Calculated properties

## orthorhombic potassium platinum telluride K₂PtTe₂ in Immm, No. 71
PBEsol on HSE06 bands + spin-orbit coupling results
spherically averaged electron mobility μn (300 K): 34.07 cm²/Vs

## rhombohedral intermetallic Ca₂Co₃Au in R3̄m, No. 166, (101̄0) biaxial strain, ε = +2%
GGA-PBEsol results
density of states within about 0.2 eV of the Fermi energy: 0.813 states/eV per atom
DOS spin polarization near EF: -57.48 %
largest local magnetic moment (spin contribution): 1.463 Bohr magnetons
strain-induced change in total energy: 6.422 meV per atom
average in-plane normal stress (+ tensile, − compressive): 3.118 GPa

## monoclinic SbAsSe₃ in C2/m, No. 12
rVV10 results
remark: doubtful: the gap is so narrow that the bands may be inverted
harmonic average of the effective mass of holes over crystal directions: 0.207 m0

## rhombohedral potassium scandium chloride K₃ScCl₆ in R3̄, No. 148
HSE12 results
single-crystal elastic constant C33: 22.97 GPa
single-crystal elastic constant C44: 7.08 GPa
Poisson's ratio (Hill): 0.311
isotropic aggregate VP: 3.594 km s⁻¹
speed of sound (shear waves, polycrystal): 1.881 km s⁻¹
Debye temperature from elastic wave velocities: 199.4 K

## monoclinic PtGe₃Se₄Te₄ in Cm, No. 8
r2SCAN-L results
remark: doubtful: it includes the strain energy of another functional's geometry
E_form: -0.10 eV atom⁻¹

## TaZr2Mo5 in I4/mmm
HSE results
remark: without LO-TO splitting
highest Γ-point phonon frequency: 246 cm⁻¹

## SnSi7 in R3
r²SCAN results
remark: without LO-TO splitting
highest Γ-point phonon frequency: 472 cm⁻¹

## PtAl4Si in R-3m
OFR2 results
cell volume per atom: 17.4 Å3/atom

## trigonal intermetallic In₃Bi₂ in P3̄m1, No. 164
HSE03 results
calculated electronic band gap: 0.00 eV

## tetragonal CdCuAgSiSe₄ in I4̄, No. 82
GGA-PBEsol results
lowest optical phonon frequency at Γ (imaginary shown as negative): 32.88 cm⁻¹

## trigonal Al₃N₂P in P3m1, No. 156
TPSS results
E_form: -0.89 eV atom⁻¹

## tetragonal cadmium lead arsenide CdPbAs₂ in I4̄2d, No. 122
GGA-PBEsol results
remark: without LO-TO splitting
highest Γ-point phonon frequency: 199 cm⁻¹

## monoclinic intermetallic CuAl₅ in C2/m, No. 12
optPBE-vdW results
density of states within about 0.4 eV of the Fermi energy: 0.393 states/eV per atom

## monoclinic SnCaP₂O₈ in C2/m, No. 12
HSE results
a-axis length: 8.069 Å
b: 5.271 Å
cell parameter along the c axis: 7.221 Å
ρ: 3.771 g/cm³
mean nearest-neighbour (NN) spacing: 1.633 Å
β angle of the conventional unit cell: 90.79 degrees

## tetragonal InTlSeBr₆ in I4̄, No. 82
revM06 results
remark: doubtful
cell volume per atom: 31.5 Å3/atom

## triclinic AgSrI₅Br in P1, No. 1
GGA-PBEsol results
incompressibility: 10 GPa

## orthorhombic magnesium ruthenium oxide MgRuO₄ in Pnc2, No. 30, (001) biaxial strain, ε = +1.6%
r²SCAN results
a-axis length: 5.110 Å
b: 4.567 Å
cell parameter along the c axis: 5.476 Å
ρ: 4.921 g/cm³
mean nearest-neighbour (NN) spacing: 1.890 Å
shortest Mg–neighbor distance in the first coordination shell: 2.025 Å

## orthorhombic lead manganese oxide Pb₂MnO₃ in Immm, No. 71
HSEsol results
remark: not the ground state
lowest optical phonon frequency at Γ (imaginary shown as negative): -111.2 cm⁻¹

## BeCu2GeSe4 in I-42m
r²SCAN results
a-axis length: 5.382 Å
cell parameter along the c axis: 11.21 Å
ρ: 5.364 g/cm³
mean nearest-neighbour (NN) spacing: 2.319 Å

## triclinic cesium tin sulfide CsSnS₃ in P1̄, No. 2
r²SCAN results
static dielectric constant: 8.5

## tetragonal PtLaGe₂Si in I4mm, No. 107
optB88-vdW results
E_form: -0.76 eV atom⁻¹

## Sc2InAl2GaN6 in Pm
SOGGA results
mixing energy relative to Sc₂InGa₃N₆ and Sc₂InAl₃N₆ in the Pm structure: 9.113 meV per atom

## trigonal Ga₂Mg₂Se₃Te₂ in P3̄m1, No. 164
HSE06+D3(BJ) results
remark: doubtful: it includes the strain energy of another functional's geometry
E_form: -0.91 eV atom⁻¹

## alpha-O, at 4.5 GPa
HSE06+D3 results
remark: doubtful: two programs disagree under rVV10
mean nearest-neighbour (NN) spacing: 1.207 Å